We ran r2SCAN meta-GGA on an O vacancy near the interface of HfO2/SiO2 on Si(110) (0.3 Å into the amorphous SiO2 from interface 2, the first interface of SiO2 with HfO2, at a site bonded to 1 Hf + 1 Si) (remark: one site in one model; a metastable level in HSE06; includes a wider rearrangement of the stack; the same calculation in HSE06 missed its lab check) and found that its +1/0 trap level above the silicon valence band edge is 0.11 eV.